Computed values

tetragonal W2Ir3Zn (P4/mmm), neutral W-on-Zn antisite (W_Zn), 24-atom supercell, elemental reference states; PBEsol (remark: doubtful); formation energy: 0.81 eV
Ti5Ge (Cmmm), (100) surface, 5.8 Å film; HISS; density of states within about 0.2 eV of the Fermi level: 0.514 states/eV per atom
(100) tetragonal Ba4As2O surface (I4mm), 5.1 Å slab; HSE06 (remark: doubtful: it includes the strain energy of another functional's geometry); surface energy: 0.34 J/m²
cubic CoGa2 (Fm-3m); r²SCAN; volume: 14.6 Å³ per atom
In2PBi (I-42d), Sn substituting for Bi, 1 in 8; sX-LDA; largest spin moment on one atom: 0.083 μB
(010) orthorhombic CaMg5Cu2 surface (Immm), 8.2 Å slab; r²SCAN (remark: doubtful); density of states within about 0.2 eV of the Fermi level: 0.537 states/eV per atom
monoclinic Ga4PAsSb2 (Cm), Si atom occupying a P lattice site (Si_P) (site 1 of 2), 1 in every 4 substituted; r²SCAN; lattice constant a: 13.73 Å; lattice constant b: 4.095 Å; lattice constant c: 14.44 Å; mean distance from the doped site to its 4 nearest neighbours: 2.399 Å; change in volume per atom: 0.357 %
orthorhombic FrCuO (Cmcm), F atom occupying an O lattice site (F_O), doped with 25% fluorine; HSE06; computed widest gap near the Fermi level: 1.620 eV; computed gap between filled and empty levels: 0.000 eV
(11-20) rhombohedral CaHfN2 surface (R-3m), 11.4 Å slab; WC (remark: doubtful: it includes the strain energy of another functional's geometry); surface energy: 2.23 J/m²
V3W3Cr2 (Immm), (010) surface, 8.5 Å film; HSE06 (remark: doubtful: it includes the strain energy of another functional's geometry); surface energy: 3.39 J/m²
Ti2HfCN2 (P-3m1), Zr substituting for Hf, 25% Zr; HSE06; density of states within about 0.4 eV of the Fermi level: 0.263 states/eV per atom
triclinic MgCd3Hg2Te6 (P1), Sb atom occupying a Te lattice site (Sb_Te) (site 1 of 6), 1 in every 12 substituted; PBEsol; substitution energy: 1.62 eV
Gd2ZrO5 (Cmcm), (001) surface, 5.4 Å film; PBEsol; electron affinity: 1.51 eV
CdSb2 (I4122), Pb substituting for Sb, 1 in 16; PBEsol+D3; computed gap between filled and empty levels: 0.000 eV
monoclinic BaCF (C2/m), P atom occupying a C lattice site (P_C), 1 in every 8 substituted; PET-OMat-S+D3(BJ) (machine-learned potential); substitution energy: 0.87 eV
tetragonal Zr2Si2TeSe (P4mm), In atom occupying a Si lattice site (In_Si), 1 in every 8 substituted; optB88-vdW (remark: doubtful: it includes the strain energy of another functional's geometry); substitution energy: 1.37 eV